| Crystal | Symmetry | Case | Theory | Remark | Result |
|---|---|---|---|---|---|
| Ba2AgBiO6 | Fm-3m | neutral O vacancy | r²SCAN | - | change in total supercell magnetisation on introducing a vacancy 0.00 μB |
| magnesium tin arsenide Mg<sub>4</sub>SnAs<sub>4</sub> | Pnma, #62 | - | r²SCAN+rVV10 | - | density 3.94 g/cc; energy relative to competing phases 49 meV per atom; cohesive energy 3.12 eV/atom |
| intermetallic HfTaMoPb | C2/m, #12 | - | r²SCAN | with spin-orbit coupling | energy relative to competing phases 76 meV per atom |
| VSn<sub>2</sub>La<sub>12</sub>KO<sub>24</sub> | R3, #146 | - | r²SCAN | - | bulk elastic modulus 98 GPa |
| NbPd17Au7Zn11Al12 | P3m1 | - | r²SCAN | - | density 10.17 g/cc; energy relative to competing phases 50 meV per atom; cohesive energy 3.92 eV/atom; electronic density of states at the Fermi level N(E<sub>F</sub>) 0.25 per eV per atom |
| silver gold selenide AgAuSe | P2<sub>1</sub>/m, #11 | - | r²SCAN | - | density 9.46 g/cc; cohesive energy 3.04 eV/atom |
| B<sub>2</sub>SO<sub>6</sub> | P2<sub>1</sub>/c, #14 | - | HSE | - | computed direct band gap 8.77 eV |
| iron cobalt phosphide Fe<sub>4</sub>CoP<sub>4</sub> | Cm, #8 | - | r²SCAN | - | formation energy -0.31 eV/atom |
| In<sub>5</sub>Zn<sub>3</sub>LiTe<sub>2</sub>Se<sub>9</sub> | C2, #5 | - | HSE | - | computed direct band gap 1.71 eV |
| yttrium rhodium tungsten oxide YRhWO<sub>6</sub> | Pna2<sub>1</sub>, #33 | (310) surface | the study of adsorption in HSE06 (starting from r²SCAN's structures) | - | E<sub>ads</sub> of H<sub>2</sub>O (HSE06) -1.52 eV; E<sub>ads</sub> of NH<sub>3</sub> (HSE06) -2.10 eV; HSE06-calculated ΔΔE_ads(H<sub>2</sub>O − NH<sub>3</sub>) 0.58 eV |
| wolframite-type MoNiO<sub>4</sub> | - | - | r²SCAN+U | - | magnetization M 0.00 Bohr magnetons per atom |
| nickel iron oxide Ni<sub>5</sub>FeO<sub>6</sub> | C2/m, #12 | - | r²SCAN+U | - | η<sub>OER</sub> 0.92 V; ΔG(OH* → O*) 2.15 eV; OH* binding free energy ΔG_OH 0.39 eV |